Calculated properties

Calculations on a film with its surfaces parallel to the (11$\bar{2}$0) planes of PdAu (about 8 Å thick, with Ag for the outermost Au) with PBE yield a workfunction of 4.40 eV.

Calculations on Al$_2$Ga$_2$NAs$_3$ [C2] with GFN1-xTB (tight binding) yield an average volume per atom of 19.5 Å3/atom.